At the BEEF-vdW on rev-vdW-DF2 geometries level, an ordered monolayer of the thiol C6H6S (R-SH → RS* + ½ H2, R = phenyl) on bare Ni(111) (3.21 molecules per nm², 1 per cell) (remark: not checked against measurements; uncertain by about 0.2 μB; a ring has leant over, and binds through its carbons) shows a change in slab spin moment due to the molecular overlayer (ferromagnetic state) of -1.1 μB per molecule.
According to optB88-vdW on rev-vdW-DF2 geometries, an ordered monolayer of the carboxylic acid C8H8O2 (R-COOH → RCOO* + ½ H2, R = benzyl) on unmodified cobalt (0001) (4.76 molecules per nm², 2 per cell) (remark: not checked against measurements; uncertain by about 0.2 μB) has a change in slab spin moment due to the molecular overlayer (ferromagnetic state) of 0.0 μB per molecule.